Task: estimate the r²SCAN result for Y2Ga3Si in Pmm2.
Answer: interband imaginary permittivity ε″ at 3 eV 14 and interband imaginary permittivity ε″ at 5 eV 9.7

Task: estimate the r²SCAN result for tetragonal Sc<sub>5</sub>Ru<sub>3</sub> in P4/mmm.
Answer: interband imaginary permittivity ε″ at 0.5 eV 25, interband imaginary permittivity ε″ at 0.75 eV 40, interband imaginary permittivity ε″ at 1 eV 35, interband imaginary permittivity ε″ at 1.25 eV 29, interband imaginary permittivity ε″ at 1.5 eV 24 and interband imaginary permittivity ε″ at 2 eV 16

Q: What does r²SCAN give for rhombohedral CuAu<sub>6</sub>Zn<sub>8</sub> in R-3?
A: The interband imaginary permittivity ε″ at 0.5 eV is 54, the interband imaginary permittivity ε″ at 0.75 eV is 35, the interband imaginary permittivity ε″ at 1 eV is 26, the interband imaginary permittivity ε″ at 1.25 eV is 16, the interband imaginary permittivity ε″ at 1.5 eV is 11 and the interband imaginary permittivity ε″ at 2 eV is 14.

Task: estimate the r²SCAN result for BaCa2Mg2Sn2 in R-3m.
Answer: interband imaginary permittivity ε″ at 0.5 eV 2.3, interband imaginary permittivity ε″ at 0.75 eV 7.6, interband imaginary permittivity ε″ at 1 eV 12, interband imaginary permittivity ε″ at 1.25 eV 11, interband imaginary permittivity ε″ at 1.5 eV 13 and interband imaginary permittivity ε″ at 2 eV 20

Task: estimate the r²SCAN result for HoNi2B2C in I4/mmm.
Answer: interband imaginary permittivity ε″ at 3 eV 12 and interband imaginary permittivity ε″ at 5 eV 5.5

Q: What does r²SCAN give for tetragonal RhPd<sub>3</sub>Cu<sub>12</sub> in P4/mmm?
A: The interband imaginary permittivity ε″ at 3 eV is 11 and the interband imaginary permittivity ε″ at 5 eV is 5.8.

Q: What does r²SCAN give for tetragonal Rh<sub>4</sub>Al in I4/m?
A: The interband imaginary permittivity ε″ at 0.5 eV is 116, the interband imaginary permittivity ε″ at 0.75 eV is 106, the interband imaginary permittivity ε″ at 1 eV is 86, the interband imaginary permittivity ε″ at 1.25 eV is 79, the interband imaginary permittivity ε″ at 1.5 eV is 61 and the interband imaginary permittivity ε″ at 2 eV is 35.

Task: estimate the r²SCAN result for ZrRh2Pt in P4/mmm.
Answer: interband imaginary permittivity ε″ at 3 eV 29 and interband imaginary permittivity ε″ at 5 eV 9.6